Simulation summary

At the HSE06 + SOC level, hole carriers in Ag₂Sc₂ZrS₆ (P3̄1m) shows a thermopower at 600 K for a doping level of 1e+18 cm⁻³ of 693 uV/K, a thermopower at 600 K for a doping level of 1e+19 cm⁻³ of 495 uV/K, a thermopower at 600 K for a doping level of 1e+20 cm⁻³ of 300 uV/K and a thermopower at 600 K for a doping level of 1e+21 cm⁻³ of 110 uV/K. At the GGA-PBEsol level, half-Heusler MnIrSb (F-43m) shows an electron-phonon resistivity at 300 K of 48.0 micro-ohm cm. According to r²SCAN, Ba₃Ge₆O₁₂N₂ (P3̄) has a maximum phonon frequency of 882 cm^-1, a frequency of the highest longitudinal optical (LO) mode at the Γ point of 882 cm^-1, a centroid of the phonon DOS of 372 cm^-1, a first-moment Debye temperature of 713 K, a width of the widest forbidden frequency range between phonon bands of 146 cm^-1 and a vibrational zero-point energy of 69.1 meV per atom. According to r²SCAN, NiPd3S4 (P42/m) has a square root of the per-axis mean-square displacement (MSD) of Ni at 0 K of 0.041 Å, a square root of the per-axis mean-square displacement (MSD) of Pd at 0 K of 0.036 Å and a square root of the per-axis mean-square displacement (MSD) of S at 0 K of 0.045 Å. According to r²SCAN, RbCuO₂ (Cmcm) (at 600 K) has a lattice contribution to the thermal conductivity of 2.6 W/(m·K), an isotopically pure κph of 2.6 W/(m·K), a lattice thermal conductivity κL for 100 nm grains of 2.4 W/(m·K), a phononic thermal diffusivity of 1.3 mm²/s, a volumetric heat capacity at constant volume of 2.00 MJ/(m³ K) and an anharmonic linewidth/frequency (heat-capacity-weighted, %) of 7.4. According to r2SCAN+rVV10, Ba₂YGaTe₅ (Cmc2₁) has a mean phonon frequency ⟨ω⟩ for Ba atoms of 81 cm^-1, a mean phonon frequency ⟨ω⟩ for Y atoms of 129 cm^-1, a mean phonon frequency ⟨ω⟩ for Ga atoms of 148 cm^-1 and a mean phonon frequency ⟨ω⟩ for Te atoms of 94 cm^-1. At the r²SCAN level, ε-dithulium trisulfide shows a mean on-site interatomic force constant (IFC) for Tm of 138 N/m and a mean on-site interatomic force constant (IFC) for S of 113 N/m. At the r²SCAN level, dilithium peroxide (Pnma) shows a mean on-site interatomic force constant (IFC) for Li of 73 N/m and a mean on-site interatomic force constant (IFC) for O of 197 N/m. At the PBEsol on HSE06 bands + SOC level, n-type carriers in 3R-tungsten(IV) sulfide (R3m) (remark: The mobility isn't shown to be converged with the carriers' mesh of wavevectors; Its two meshes differ by a factor of 1.5 or more, so the mobility and what follows from it may be far off; The power factor isn't converged with the carriers' mesh of wavevectors) shows a drift mobility along the a axis at 300 K of 1300 cm² V⁻¹ s⁻¹ and a 300 K charge-carrier drift mobility parallel to the c-axis of 1400 cm² V⁻¹ s⁻¹. According to r2SCAN+rVV10, Ba₂YS₃ (C2/m) has a mean phonon frequency ⟨ω⟩ for Ba atoms of 95 cm^-1, a mean phonon frequency ⟨ω⟩ for Y atoms of 127 cm^-1 and a mean phonon frequency ⟨ω⟩ for S atoms of 213 cm^-1. At the r²SCAN level, CdSnF₆ (R3̄) shows a lattice vibrational free energy at 50 K of 49 meV per atom, a lattice vibrational free energy at 100 K of 45 meV per atom, a lattice vibrational free energy at 200 K of 30 meV per atom, a lattice vibrational free energy at 298 K of 5 meV per atom, a lattice vibrational free energy at 600 K of -108 meV per atom and a lattice vibrational free energy at 1000 K of -317 meV per atom. According to r2SCAN+rVV10, SrAl2Te4 (P4/nbm) (at 300 K) has a lattice contribution to the thermal conductivity of 2.1 W/(m·K), an isotopically pure κph of 2.1 W/(m·K), a lattice thermal conductivity κL for 100 nm grains of 1.5 W/(m·K), a phononic thermal diffusivity of 1.8 mm²/s, a volumetric heat capacity at constant volume of 1.18 MJ/(m³ K) and an anharmonic linewidth/frequency (heat-capacity-weighted, %) of 1.2. At the r²SCAN level, Ca₂VN₃ (C2/c) (at 600 K) shows a median heat-carrier MFP of 4.7 nm, a median speed of heat-carrying phonons of 3.2 km s⁻¹ and a κ-weighted median phonon relaxation time of 1.4 ps. At the r²SCAN level, tristrontium tungstate (P2₁/c) (at 300 K) shows a lattice contribution to the thermal conductivity of 1.7 W/(m·K), an isotopically pure κph of 1.7 W/(m·K), a lattice thermal conductivity κL for 100 nm grains of 1.5 W/(m·K), a phononic thermal diffusivity of 0.73 mm²/s, a volumetric heat capacity at constant volume of 2.29 MJ/(m³ K) and an anharmonic linewidth/frequency (heat-capacity-weighted, %) of 5.0. At the r2SCAN + SOC level, Ag₂In₂SiSe₆ (Cc) (remark: The undoped crystal's own electrons and holes change the coefficient by 10 μV/K or more up to 10¹⁸ per cm³ at 900 K, and the second set's often at heavier doping and lower temperature too. Those values hang on the gap, and on giving electrons and holes the same relaxation time. r2SCAN usually makes a gap too narrow. HSE06 gives these bands a gap of 1.41 eV) shows a Seebeck coefficient at zero doping and T = 600 K of -603 uV/K and a Seebeck coefficient at zero doping and T = 900 K of -429 uV/K. According to r²SCAN, silinaite (NaLiSi₂O₅·2H₂O) has a mean on-site interatomic force constant (IFC) for Na of 52 N/m, a mean on-site interatomic force constant (IFC) for Li of 77 N/m, a mean on-site interatomic force constant (IFC) for H of 274 N/m, a mean on-site interatomic force constant (IFC) for Si of 772 N/m and a mean on-site interatomic force constant (IFC) for O of 413 N/m.